Computed values

| formula | space group | system | functional | remark | result |
|---|---|---|---|---|---|
| NbTiMo₂ | Imm2 | - | WC | - | DOS near EF (about ±0.2 eV) 0.882 states/eV per atom; ⟨vF⟩ 4.168 10⁵ m/s |
| HfNi2Si2 | I4/mmm | - | optB86b-vdW | - | DOS near EF (about ±0.2 eV) 0.522 states/eV per atom |
| WIr₃ | Pm3̄m | - | DFT-r2SCAN | - | DOS near EF (about ±0.2 eV) 0.663 states/eV per atom; ⟨vF⟩ 4.715 10⁵ m/s; G_VRH 224.1 GPa; VRH-averaged elastic modulus E 561.1 GPa; elastic stiffness c11 617.4 GPa; elastic stiffness c12 256.9 GPa |
| Ca₃Cd₂Al | P4/mmm | - | optB88-vdW | - | DOS near EF (about ±0.2 eV) 0.561 states/eV per atom |
| ZrIrCoAl | F4̄3m | biaxially strained by +1.2% in the (001) plane | vdW-DF-cx | - | DOS near EF (about ±0.2 eV) 0.403 states/eV per atom; ⟨vF⟩ 3.501 10⁵ m/s; spin polarization around the Fermi energy 51.80 %; largest single-site spin moment (m_max) 0.950 μ_B; strain-induced change in total energy 3.287 meV per atom; mean biaxial stress (tension positive) 2.979 GPa |
| InN | P-6m2 | - | r²SCAN+rVV10 | - | DOS near EF (about ±0.2 eV) 0.097 states/eV per atom |
| Pd₇Sn | Fm3̄m | - | HSEsol | - | DOS near EF (about ±0.2 eV) 0.721 states/eV per atom |
| Ca₂CuZn₃ | R3̄m | - | r²SCAN-L | - | DOS near EF (about ±0.2 eV) 0.536 states/eV per atom |
| V2Cu2C | R-3m | - | optB86b-vdW | - | DOS near EF (about ±0.2 eV) 0.803 states/eV per atom |
| TiNbRh₄Al₂ | Pmm2 | - | DFT-PBEsol | doubtful: the average over energy may be far from the value at the Fermi level itself, and can even change the other way | DOS near EF (about ±0.2 eV) 0.734 states/eV per atom |
| ordered Zr₀.₇₅Ti₀.₂₅N | Pmm2 | - | mBEEF | - | DOS near EF (about ±0.2 eV) 0.283 states/eV per atom |
| MoCu₄Al₃ | P4/mmm | in the unit cell of MoRu₄Al₃ | mTASK | - | DOS near EF (about ±0.2 eV) 0.349 states/eV per atom; spin polarization around the Fermi energy 24.73 %; largest single-site spin moment (m_max) 1.652 μ_B |
| Ba3Sr | P-6m2 | - | DFT-PBEsol | - | DOS near EF (about ±0.2 eV) 1.490 states/eV per atom; unscreened plasma energy averaged over polarisation directions 2.004 eV; intraband plasma frequency ωp (E ∥ ab) 2.008 eV; Drude plasma frequency for light polarized along c 1.996 eV; orientation-averaged ρλ product 31.06 10⁻¹⁶ Ω m²; in-plane ρλ product 31.11 10⁻¹⁶ Ω m² |
| TaPt₂SSe₅ | P3m1 | at 1 GPa | DFT (LDA) | - | DOS near EF (about ±0.2 eV) 0.304 states/eV per atom |
| BaPdAgGa | R3m | - | HSE12s | - | DOS near EF (about ±0.2 eV) 0.557 states/eV per atom; ⟨vF⟩ 5.803 10⁵ m/s; G_VRH 17.37 GPa; VRH-averaged elastic modulus E 46.46 GPa; elastic stiffness c11 87.10 GPa; elastic stiffness c12 46.92 GPa |
| Cd4SSeTe2 | Pmm2 | - | DFT-HSE06 | - | DOS near EF (about ±0.2 eV) 0.115 states/eV per atom |